Simulation summary

At the r2SCAN, static, by perturbation theory level, MgHfSb2F12 (P3) shows a zero-frequency second-order non-linear optical coefficient d of the powder of 1.59 pm/V and a largest zero-frequency second-harmonic coefficient d for co-polarized fields of 2.18 pm/V.